Computed values

| Formula | Symmetry | System | Method | Remark | Result | experiment |
|---|---|---|---|---|---|---|
| monoclinic Mg2GeSiO6 | Cc | biaxially strained by -2.4% in the (010) plane | SevenNet-0 (machine-learned potential) | - | volume 10.6 Å³/atom | - |
| tetragonal tin disulfide | I-42d | +1.2% shear deformation between [001] and [110] | PBE0@PBE | - | calculated band gap 3.25 eV | SnS2 (P-3m1): band gap 2.28 eV (single crystal, p-type, halogen-free vapor transport, 5% excess sulfur) |
| hexagonal CoMnSc12Te4 | P-62m | under 6 GPa pressure | SevenNet-l3i5 (machine-learned potential) | - | volume 20.4 Å³/atom | - |
| orthorhombic GeSiO4 | Fmmm | under 3 GPa pressure | DFT (PBE) | - | electron effective mass 0.52 m_e | - |
| rhombohedral GaB4P4As | R3m | - | SevenNet-0 (machine-learned potential) | - | shear modulus (Hill average) 48.88 GPa; Young's modulus (Hill average) 129.6 GPa; elastic constant C11 191.6 GPa; elastic constant C12 87.68 GPa; elastic constant C13 85.51 GPa; elastic constant C33 219.4 GPa | - |
| zinc-blende indium phosphide | F-43m | +2.4% shear deformation between [110] and [001] | DFT (r2SCAN) | - | lowest optical phonon at the zone centre (negative if imaginary) 293.4 cm⁻¹ | - |
| cubic lanthanum aluminate | - | uniaxially strained by -3% along [111] | DFT (PBEsol) | - | lattice constant a 3.759 Å; density 6.691 g/cm³; mean distance to the nearest neighbour 2.029 Å; shortest distance from Al to its first shell of neighbours 1.880 Å; longest distance from Al to its first shell of neighbours 1.880 Å; mean transverse strain 0.639 % | unstrained LaAlO3 (perovskite, Pm-3m): a = 3.79 Å (cubic perovskite cell); unstrained LaAlO3 (rhombohedral perovskite, R-3c): density 6.51 g/cm³ |
| Cs2NaBiI6 | P4/mmm | P4/mmm order with 67% unlike pairs | DFT (r2SCAN) | - | energy relative to the Fm-3m order 27.63 meV/atom | - |
| orthorhombic Mo2WTaGe4Si4 | Imm2 | - | DFT (PBEsol) | - | density of states within about 0.4 eV of the Fermi level 0.298 states/eV per atom | - |
| CaTiMoO6 | P312 | +2% uniaxial strain along [0001] | DFT (PBE) | - | energy relative to the unstrained cell 1.400 meV/atom; uniaxial stress, positive in tension 1.730 GPa | - |
| CsCoCl3 | R-3m | - | MACE-MPA-0 (machine-learned potential) | not the ground state | formation energy -1.26 eV/atom | - |
| cubic Co4CdCaO8 | F-43m | biaxially strained by +2% in the (001) plane | DFT (PBE) | - | energy relative to the unstrained cell 2.847 meV/atom; mean in-plane stress, positive in tension 2.235 GPa | - |
| tetragonal PZT 50/50 | I4mm | uniaxially strained by +1.5% along [001] | DFT (PBE) | - | mean transverse strain -0.335 % | - |
| tetragonal niobium oxide arsenate | P4/nmm | uniaxially strained by -2% along [110] | DFT (PBE) | - | lattice constant a 6.726 Å; lattice constant c 4.188 Å; density 4.346 g/cm³; mean distance to the nearest neighbour 1.721 Å; shortest distance from O to its first shell of neighbours 1.701 Å; longest distance from O to its first shell of neighbours 1.772 Å | - |
| tetragonal HgAu2SiTe4 | I-42m | - | DFT (PBEsol) | - | lowest optical phonon at the zone centre (negative if imaginary) 17.39 cm⁻¹ | - |
| orthorhombic SnSiO4 | Cmmm | biaxially strained by -1.5% in the (100) plane | HSE06@PBE | - | calculated band gap 4.29 eV | - |